Hf₃Te₂ [#139], substitutional Na on the Hf site (13-fold site), 1/15 substitution; rVV10; substitution energy 1.24 eV
Rh2In2Sn [P4/mbm], Si substituting for Sn, 1 in 6; PBEsol; substitution energy 0.00 eV
Ti₄In₂C [#141], substitutional Nb on the Ti site (13-fold site), 1/16 substitution; r2SCAN; substitution energy 0.34 eV
LaAg2Al3 [P6/mmm], Zr substituting for La, 1 in 9; HSE06 (remark: doubtful); substitution energy 2.01 eV